Calculated properties

formula  space group  functional  result
ZrNiIr  P6_3/mmc, hexagonal  DFT (r2SCAN)  total magnetic moment per atom 0.00 μ_B/atom
PtAlSn  F-43m, cubic  DFT (PBEsol)  mass density 9.71 g/cm³; energy relative to competing phases 58 meV per atom; density of states at the Fermi level 0.36 per eV per atom